CuMnAs (copper manganese arsenide) (P4/nmm, #129), -2% biaxial strain in the (001) plane by GGA-PBEsol (remark: not the ground state) -> total magnetic moment per atom 0.86 μ_B/atom
alpha-Bi2SeO5, +1.6% uniaxial strain along [001] by r²SCAN+D3(BJ) -> calculated band gap Eg 3.36 eV
rhombohedral Sb2Te3 (R-3m), -0.8% uniaxial strain along [1-100] by r²SCAN0+SOC -> calculated direct band gap 0.514 eV
ScTaO4 (scandium tantalum oxide) (Cmc2_1, #36) by GGA-PBEsol -> direction-averaged optical dielectric constant 4.973, zero-frequency electronic refractive index (directional average) 2.230
intermetallic Ti3AuAl2 (P4/mmm, #123) by optPBE-vdW -> basal-plane ρλ 8.290 10⁻¹⁶ Ω m², bulk resistivity × MFP, c direction 17.80 10⁻¹⁶ Ω m², ν (Hill average) 0.289, longitudinal sound speed in the polycrystalline material 5.477 km s⁻¹, polycrystalline shear wave velocity 2.986 km s⁻¹, θD from elastic constants 389.1 K
intermetallic HfTiPd2W2 (Imm2, #44), +1.5% uniaxial strain along [010] by mBEEF -> N(E) within ~0.2 eV of EF 1.009 states/eV per atom, elastic strain energy 3.324 meV/atom, tension-positive uniaxial stress 3.854 GPa
intermetallic Sr2MgAg (P4mm, #99) by HSE06 (remark: without LO-TO splitting) -> top zone-centre optical mode 191 1/cm
KGaSi (potassium gallium silicide) (P6_3/mmc, #194) by GGA-PBEsol -> mean atomic volume 26.5 A^3/atom
intermetallic WTaAl10 (P312, #149) by PET-OMat-S (machine-learned potential) (remark: without LO-TO splitting) -> top zone-centre optical mode 374 1/cm
LaTi2SnC (lanthanum titanium tin carbide) (P4/mmm, #123) by PET-OMat-S (machine-learned potential) -> B0 92 GPa
CaTlSeBr (R3m) by LDA -> elastic constant C13 19.74 GPa, elastic constant C33 40.25 GPa, elastic constant C44 13.14 GPa, ν (Hill average) 0.298
Sr3AlO4F (I4/mcm, #140) by GGA-PBEsol -> ε(0) 19.6